Computed values

TASK on r2SCAN geometries predicts that heavily aluminum-doped 4H-SiC (P6_3mc) with 0.781% silicon-site substitution (3.8×10²⁰ cm⁻³) (periodic supercell, dopant charge state q = 0, h site next to 4 C, undoped r2SCAN cell parameters, site point group 3m, SOC not included) (remark: not checked against measurements; another form is close in energy, and other methods may prefer it) has a number of free holes per dopant of 1. LDA gives the tetragonal (P42/nmc) phase of HfO₂ doped with In on 18.8% of cation sites, with 4.69% of the O sites vacant for charge compensation (fully relaxed, single Hf₂₆In₆O₆₁ SQS) (remark: not checked against measurements; the tetragonal cell is distorted, and is tetragonal only on average) a shortest edge of the pseudocubic cell of 5.039 Å, a middle edge of the pseudocubic cell of 5.057 Å and a longest edge of the pseudocubic cell of 5.061 Å. ωB97M-V/C-PCM//B3LYP-D4 gives the aqueous cleavage of the Ge-Si bond of Ge(OSiH3)2(SiH3)-SiH3 (a cluster model of SiGe under its native oxide) by F⁻ (microsolvated by 3 extra waters, 1 mol/L etchant, associative route, not the most favorable path found) (remark: this method missed its lab check; rough, as a constrained structure stands in for a saddle; ωB97M-V's barriers for Ge and SiGe are far above those from measured etch rates) a Gibbs energy barrier at 25 °C (largest rise from the reactants or any minimum reached first) of 129.5 kJ/mol. HSE06 ΔSCF on r2SCAN+rVV10 geometries gives an F atom (bonded to Br; accepting 2 H bonds from O; one of 3 alike) of intact adsorbed BrF3 on hydroxylated α-Al₂O₃(0001) surface with 15.3 bridging OH groups per nm² (adsorbate coverage of 0.73 per nm²) (remark: not checked against measurements; less sure, as electrons probably drifted into a level that the hole pulls down) a core-level F 1s binding-energy shift (relative to F bonded to Br in gaseous BrF3, 1.83 Å from its heavy neighbour) of -2.69 eV. LAK gives Heusler ScPd2In (Fm-3m) (r2SCAN structure) (remark: the lattice has imaginary phonons at 295 K in one or more functionals) a mean Fermi velocity of 7.04 ×10⁵ m/s. r2SCAN molecular dynamics gives one impact of a neutral 5 eV Ar atom on (0001) graphite surface (impact at 45° to the surface normal on a slab at 0 K, incoming line at perpendicular distances of 1.90 and 0.92 Å from two uppermost C atoms) (remark: one trajectory, not a mean) a greatest depth of the Ar (below the host's highest atom, negative above it) of -2.02 Å and a closest approach of the projectile to any C atom of 2.34 Å. r2SCAN ΔSCF predicts that an O atom (neighbours Ga at 1.84 Å (which has 4 O), Zn at 1.91 Å (4 O), In at 2.12 Å (5 O)) in amorphous In-Ga-Zn oxide (In:Ga:Zn = 1:1:2) (defect-free, quenched sample 3) (remark: not checked against measurements; a learned potential made the glass) has a core-level O 1s binding-energy shift (relative to its element's mean in the defect-free film) of -0.65 eV. r2SCAN predicts that Sc-doped polar orthorhombic HfO₂ (Pca2₁) with Sc on 12.5% of cation sites and charge-compensating vacancies on 3.12% of O sites ((111) epitaxial film, 0% biaxial strain, alloy modeled by one Hf₂₈Sc₄O₆₂ SQS) (remark: not checked against measurements) has a mean static permittivity (at fixed strain) of 22.0, a static permittivity normal to the film (at fixed strain) of 21.6, a mean optical permittivity of 4.64, a static permittivity along the long axis a (at fixed strain) of 19.6, a static permittivity along b (at fixed strain) of 22.2 and a static permittivity along the polar axis c (at fixed strain) of 24.2.